DFT results

We ran an optimally tuned hybrid with spin-orbit coupling on tetragonal O3SZn4 [I-42m] and found that its calculated band gap Eg is 3.22 eV. We ran PBEsol on La3Te4 [I-43d] and found that its crystal density is 7.13 g/cm³, its decomposition energy (negative if stable) is -17 meV atom⁻¹ and its electronic density of states at the Fermi level N(EF) is 0.89 per eV per atom. We ran r2SCAN on orthorhombic iron diboride [Pnma] and found that its enthalpy of formation is -0.14 eV per atom. We ran r2SCAN on tetragonal CdLi2SnTe4 [I-4] and found that its crystal density is 4.70 g/cm³, its decomposition energy (negative if stable) is -16 meV atom⁻¹ and its cohesive energy of the solid is 2.75 eV per atom.